Task: estimate the revPBE result for ordered TiSi0.5Ge0.5 (space group C2/m) (+2% biaxial strain in the (001) plane, other dimensions held) (remark: doubtful).
Answer: mean Fermi speed 3.610 10⁵ m/s

Task: estimate the PW91+SOC result for α-zirconium (+3% biaxial strain in the (10-10) plane, other dimensions held) (remark: doubtful).
Answer: mean Fermi speed 2.786 10⁵ m/s

Q: What does WC give for Ag3Zn (space group Pm-3m)?
A: The mean Fermi speed is 12.18 10⁵ m/s, the shear modulus (VRH average) is 35.51 GPa, the Hill Young's modulus EH is 96.87 GPa, the C11 is 139.8 GPa, the C12 is 108.0 GPa and the C44 is 60.29 GPa.

Task: estimate the AM05 result for NiAg (space group R-3m).
Answer: mean Fermi speed 2.999 10⁵ m/s and largest local magnetic moment (spin contribution) 0.407 Bohr magnetons